[DFT (r2SCAN)] asymmetric 22.6° grain boundary (13 -11 3)/(7 13 -9) (Σ13) in bcc Mo (remark: not checked against measurements): grain-boundary energy γGB = 2.13 J m-2